DFT results

At the PET-OMat-S (machine-learned potential) level, TiNi2AuZn2 (space group #99) shows an energy of formation of -0.30 eV/atom.